First-principles data

vdW-DF3-opt2 predicts that HgGa2Se2 [R-3m] has a mass density of 6.11 g cm⁻³ and an E_compound − E_competing phases of 29 meV atom⁻¹.
r2SCAN gives Ta18MoGe11 [P1] (non-spin-polarized) a mass density of 13.80 g cm⁻³, an E_coh per atom of 6.66 eV per atom and a DOS at the Fermi level of 0.45 per eV per atom.
r2SCAN gives Ce2Ni3Ru3B4 [P6/mmm] a mass density of 9.01 g cm⁻³, an E_compound − E_competing phases of 98 meV atom⁻¹, an E_coh per atom of 5.92 eV per atom and a DOS at the Fermi level of 0.65 per eV per atom.
r2SCAN+rVV10 predicts that CsSbO3 [R-3] has a mass density of 5.43 g cm⁻³, an E_compound − E_competing phases of -1 meV atom⁻¹ and an E_coh per atom of 4.19 eV per atom.
r2SCAN gives Bi8CoV7O32 [P1] a mass density of 6.77 g cm⁻³, an E_compound − E_competing phases of 34 meV atom⁻¹ and an E_coh per atom of 5.01 eV per atom.
r2SCAN+rVV10 predicts that Cu2HgSnSe2S2 [C2] has a mass density of 6.14 g cm⁻³, an E_compound − E_competing phases of 25 meV atom⁻¹ and an E_coh per atom of 3.36 eV per atom.
r2SCANh gives Ca7Pd8SnTe8O48 [P-3] a mass density of 5.45 g cm⁻³ and an E_compound − E_competing phases of 36 meV atom⁻¹.
r2SCAN+U predicts that NiSn(BO3)2 [P2/c] has a mass density of 5.14 g cm⁻³ and an E_compound − E_competing phases of 30 meV atom⁻¹.